Simulation summary

## CoSi2(111) with an Si-Co-Si surface trilayer, originally bare, with an adsorbed Br density of 12.8 atoms nm⁻², reaction Br(g) → Br(surface), 1.10 nm² cell
r²SCAN+rVV10 results
remark: not checked against measurements; a rebuilt layer, which a real surface needn't reach
mean reaction energy (from zero up to this coverage): -2.66 eV